{"compound": "clean TiN (100) facet", "system": "MoF6 adsorbed on a full inhibitor layer of butanethiol (bound by BuSH → C4H9S* + ½ H2; 5.6 per nm²), less one molecule per cell,, slab cell with a surface area of 1.78 nm²", "method": "r²SCAN+rVV10", "remark": "it binds more strongly between the inhibitors; the adsorbed precursor is ionized, so this holds only at about one per cell; the reference layer relaxed to a lower form", "minimum F(molecule)–H(inhibitor) distance [Å]": 2.35, "Mo height of the precursor above the pristine layer's top heavy atom [Å]": 1.3, "Bader net charge of the adsorbate [e]": -0.61}